Crystal, System, Method, Remark, "W 4f7/2 core-level binding energy (CLBE, Fermi-level reference, aligned to one measured peak) [eV]", ΔE_B(W 4f7/2) relative to the substrate line [eV]
adsorbate-free W(110), "surface W atom (bonded to 10 W, and to 3 C of the adsorbate; 0.1 Å above the adsorbate-free surface's top heavy atom) beside intact adsorbed acetylacetone (enol), θ = 0.88 nm⁻²", PBEsol ΔSCF on r2SCAN+rVV10 geometries, "its lab check passed, but had no case like this", 31.29, -0.11